DFT results

compound; space group; case; method; average nearest-neighbor outward relaxation at the defect site [Å]; largest host-atom relaxation distance [Å]
SnGe₅; P3m1; neutral Ge antisite on the Sn site (Ge(Sn)) (site 1 of 2), calculated in a cell of 48 atoms; r2SCAN meta-GGA; -0.123; 0.138
V₂Ir₃Zn; P4/mmm; neutral Zn antisite on the vanadium site (Zn(V)), calculated in a cell of 24 atoms; r2SCAN meta-GGA; -0.009; 0.110
Li₃MgAl₄; P-4m2; neutral Mg-site vacancy (V(Mg)), calculated in a cell of 32 atoms; r2SCAN meta-GGA; -0.157; 0.519
Fe₄Co₂Pt₅Ni₅; Amm2; neutral Co antisite on the Pt site (Co(Pt)) (next to 4 Fe, 4 Ni and 4 Pt), calculated in a cell of 32 atoms; r2SCAN meta-GGA; -0.047; 0.059
LaTa₆Sn₆; P6/mmm; neutral Sn-site vacancy (V(Sn)) (site 1 of 3), calculated in a cell of 26 atoms; r2SCAN meta-GGA; 0.010; 0.010
YNiCuSi₂; I-4m2; neutral Si-site vacancy (V(Si)), calculated in a cell of 25 atoms; r2SCAN meta-GGA; -0.045; 0.205
CaZrN2; R-3m; neutral N vacancy, 28-atom cell; r2SCAN meta-GGA; 0.083; 0.123
Y₅SnSi₂; I4/mcm; neutral Si-site vacancy (V(Si)), calculated in a cell of 32 atoms; r2SCAN meta-GGA; 0.025; 0.056
InGa₆As₇; Cm; neutral Ga-site vacancy (V(Ga)) (site 5 of 6), calculated in a cell of 42 atoms; r2SCAN meta-GGA; -0.150; 0.248
Nb₂MoVS₈; Pmm2; neutral Mo antisite on the Nb site (Mo(Nb)) (site 1 of 2), calculated in a cell of 24 atoms; r2SCAN+D3(BJ); -0.037; 0.041
Nb₄MoSi₃; C2/c; neutral Nb antisite on the Mo site (Nb(Mo)), calculated in a cell of 32 atoms; r2SCAN meta-GGA; 0.029; 0.042
ZrAuGa₂; P4/mmm; neutral Ga-site vacancy (V(Ga)), calculated in a cell of 32 atoms; r2SCAN meta-GGA; -0.057; 0.143